Calculated properties

Task: estimate the r2SCAN result for LiAg₃Ir₂O₆ (#12).
Answer: elastic constant C46 0.2 GPa

Task: estimate the r2SCAN result for BaScBS4 (P21/m) (remark: elastically unstable).
Answer: elastic constant C11 105 GPa, elastic constant C12 27.5 GPa, elastic constant C13 29.8 GPa, elastic constant C22 90.6 GPa, elastic constant C23 24.7 GPa and elastic constant C33 121 GPa